An H atom (neighbours In at 1.79 Å (which has 4 O), In at 2.16 Å (5 O); nearest O at 2.80 and 2.82 Å) at an O vacancy holding one H (charge 0; as H on metal; the missing O was bonded to 2 In, 1 Ga and 1 Zn; nearest metals In at 1.9 Å, In at 2.5 Å, Zn at 2.6 Å, Ga at 2.9 Å and Zn at 3.4 Å) in low-density non-crystalline InGaZnO4 (mass density 4.75 g/cm³) was studied in DFT (r2SCAN) (remark: a learned potential made the glass; it may ionize in a larger cell; this form is never the stable one in HSE06), where its net s spin on the atom (in its PAW sphere) equals 0.004 electrons.